DFT results

formula, system, theory, remark, result
"Si(100)-(2×1), with one H on each dimer atom", "reaction Si-H* + SnCl4 → Si-SnCl3* + HCl, 1.18 nm² cell", HSE06-D3(BJ)//r2SCAN+rVV10, not checked against measurements, net reaction energy with reactants and products at infinite separation -0.62 eV
the reaction HN(CH3)2* → CH3NHCH2* + H* on W(110), -, r2SCAN+rVV10//rev-vdW-DF2, not checked against measurements, reaction energy at infinite separation of the adsorbed species -0.94 eV